Computed values

Pb substituting for Cu at the Σ5 (310)[001] symmetric tilt grain boundary in fcc Cu (one Pb atom per 0.20 nm² of boundary, pulled along its normal at 0 K with the lateral lattice held, 40-site bicrystal 3.6 Å across at its narrowest with boundaries 12 Å apart) was studied in r2SCAN meta-GGA (remark: not checked against measurements), where its change in the ideal tensile strength from the clean boundary's equals -37.2 %.